{"compound": "Ag₅CdZn₂", "space_group": "I4/mmm", "method": "DFT (r2SCAN)", "lattice constant a [angstrom]": 6.573, "unit-cell parameter c [angstrom]": 6.265, "density ρ [g/cm^3]": 9.601, "mean nearest-neighbor separation [angstrom]": 2.802}